First-principles data

As2BrClSSe (Pm, monoclinic)
functional: PBE+D3(BJ)
density ρ: 4.396 g/cm3
mean nearest-neighbor separation: 2.498 angstrom
lattice parameter a: 8.015 angstrom
lattice parameter b: 3.696 angstrom
cell length c: 9.595 angstrom
conventional unit cell angle β: 91.00 °

Mo2S3Se (P21/m, monoclinic)
functional: rev-vdW-DF2
ΔHf: -0.95 eV/atom

(11-20)-oriented AgAu surface (P-6m2, hexagonal), 5.8 Å film
functional: DFT (PBE)
specific surface energy: 0.86 J m-2

Zn4SSeTe2 (P-42m), neutral Se vacancy, 32-atom cell
functional: HSE06@PBE
calculated largest gap near EF: 2.225 eV
calculated energy gap between occupied and unoccupied states: 2.225 eV

Se4Te2Ti3 (P-3m1, trigonal), neutral missing Se atom (site 1 of 2), 36-atom cell
functional: PBE+D3(BJ)
remark: doubtful
mean density of states in a window of roughly ±0.4 eV centred on EF: 0.552 states/eV per atom

hafnium oxide (Pca21, orthorhombic), neutral missing O atom (3-fold site), 24-atom cell
functional: DFT (PBEsol)
average outward relaxation of the first-neighbor shell around the defect: 0.002 angstrom
largest displacement of a host atom: 0.072 angstrom

lithium hexafluorophosphate (R-3, rhombohedral)
functional: DFT (r2SCAN)
lattice parameter a: 4.789 angstrom
cell length c: 12.56 angstrom
measured: a = 4.932, c = 12.65 Å (rhombohedral, hexagonal axes)

Hf2Se6Ti (R-3, rhombohedral), two-dimensional (2D) nanosheet, 2 layers
functional: DFT-LDA
work function φ: 5.60 eV

Cd3Mg2Te6Zn (P31m, trigonal)
functional: DFT (PBEsol)
remark: doubtful
static k value: 10.0

AuGaTe2 (P3m1), (11-20) surface, 6.6 Å film
functional: optB88-vdW
calculated minimum direct band gap: 0.483 eV

Pb3S2Se (C2/m, monoclinic), Bi dopant on a Pb site (next to 3 S and 3 Se), 5.56% Bi
functional: DFT (PBEsol)
lattice parameter a: 18.37 angstrom
lattice parameter b: 4.210 angstrom
cell length c: 8.467 angstrom
⟨d⟩ from the doped site to its 6 NNs: 2.905 angstrom
volumetric strain based on volume per atom: -0.160 %

O8Sn3Zr (I-42m, tetragonal)
functional: PBE+D3(BJ)
calculated bandgap energy: 1.82 eV

(0001)-oriented hcp ruthenium surface, 10.6 Å film
functional: DFT (r2SCAN)
mean density of states in a window of roughly ±0.2 eV centred on EF: 1.081 states/eV per atom

(11-20)-oriented 2H-zinc sulfide surface, 7.6 Å film
functional: PBE+D3(BJ)
calculated bandgap energy: 2.80 eV
measured: bulk ZnS (2H, P63mc): band gap = 3.91 eV (2 K, gap at Gamma)

Mg3Zn2CdO6 (Pm)
functional: MACE-MPA-0 (machine-learned potential)
vt (polycrystal): 2.918 km/s
Debye temperature (elastic): 415.2 K

Al2Ga5InP8 (I-4, tetragonal)
functional: DFT (PBEsol)
density ρ: 3.827 g/cm3
mean nearest-neighbor separation: 2.369 angstrom
lattice parameter a: 5.499 angstrom
cell length c: 21.96 angstrom
mean bond length at the In site for 4-fold coordination: 2.506 angstrom
mean bond length at the Ga site for 4-fold coordination: 2.362 angstrom

cuprous chromite (C2/m, monoclinic), neutral Cr-on-Cu antisite, 32-atom cell
functional: LAK
total spin magnetic moment of the cell: 4.999 μ_B
max. atomic spin moment ms: 3.964 μ_B

InN7Sc6 (R-3m, rhombohedral), neutral missing Sc atom (site 1 of 3), 42-atom cell, from the pure elements
functional: PET-OMat-S (machine-learned potential)
ΔEf: 8.98 eV

BiNa2SbSe4 (Imma, orthorhombic)
functional: PBE0
calculated bandgap energy: 2.19 eV

tungsten trisulfide (P4/ncc, tetragonal), two-dimensional (2D) nanosheet, 2 layers
functional: HSE06@PBE
E_vac − E_CBM: 4.36 eV

α-zirconium (P63/mmc, hexagonal), neutral lattice vacancy, 36-atom cell
functional: DFT (PBEsol)
average outward relaxation of the first-neighbor shell around the defect: -0.023 angstrom
largest displacement of a host atom: 0.041 angstrom

CGeSi4 (Imm2, orthorhombic)
functional: DFT (PBEsol)
volume per atom: 16.7 Å³/atom

C4Si3Ti (P3m1, trigonal), P dopant on a C site (site 4 of 4), 1 in 16
functional: DFT-LDA
substitution energy E_sub: 0.57 eV

zinc blende gallium bismuthide (F-43m, cubic), neutral O in an interstitial position, 32-atom cell, Ga-rich
functional: DFT (PBEsol)
ΔEf: -1.17 eV

AsCuO6Sr2 (Fm-3m, cubic), Sn dopant on an As site, 1 in 4
functional: DFT (r2SCAN)
mean density of states in a window of roughly ±0.4 eV centred on EF: 0.445 states/eV per atom

(110)-oriented half-Heusler PdSnZr surface, 4.5 Å film
functional: MACE-MPA-0+D3(BJ) (machine-learned potential)
specific surface energy: 1.83 J m-2

(110)-oriented LaOS surface (Cmce, orthorhombic), 8.1 Å film
functional: DFT-LDA
specific surface energy: 1.20 J m-2

bcc molybdenum, W substitutional, 12.5% W
functional: DFT (PBEsol)
lattice parameter a: 3.134 angstrom
⟨d⟩ from the doped site to its 8 NNs: 2.714 angstrom
volumetric strain based on volume per atom: 0.293 %

(010)-oriented baddeleyite-type NNbO surface (P21/c, monoclinic), 10.0 Å film
functional: DFT (PBEsol)
specific surface energy: 2.93 J m-2

Cr3Fe4 (C2/m)
functional: DFT (PBEsol)
calculated bandgap energy: 0.00 eV

Ba2O9SrTi3 (Amm2, orthorhombic)
functional: rSCAN
remark: doubtful: it includes the strain energy of another functional's geometry
ΔHf: -3.44 eV/atom

AuCu2Sn (Ama2, orthorhombic)
functional: DFT (PBE)
mean density of states in a window of roughly ±0.2 eV centred on EF: 0.283 states/eV per atom